DFT results

Ti at the Σ11 STGB (boundary plane (113), tilt axis [1-10]) in fcc Ir, dopant on Ir site, 1.17 dopant atoms/nm² | r2SCAN (remark: the solute's site lies off the boundary plane) | shortest Ti-Ir distance 2.64 Å | Bader charge of the Ti solute 1.61 e | expansion normal to the boundary, relative to the clean one 0.00 Å